Calculated properties

| Crystal | Symmetry | Theory | Result | experiment |
|---|---|---|---|---|
| hexagonal Nb5Ge3 | - | DFT-r2SCAN | density 8.37 g cm⁻³; formation energy ΔEcp relative to the most competing phases 78 meV atom⁻¹; E_coh 5.95 eV atom⁻¹; DOS at the Fermi level 0.54 per eV per atom | Nb5Ge3 (W5Si3 type, I4/mcm): density 8.55 g/cm³ (X-ray density) |
| VGaAl2 | I4/mmm | DFT-HSE06 | theoretical energy gap 0.00 eV | - |
| Cd2SnGeN4 | Pmn21 | DFT-r2SCAN | r2SCAN high-frequency relative permittivity 8.03 | - |
| Cu12Sb3AsS16 | Amm2 | r²SCAN+rVV10 | B0 82 GPa | - |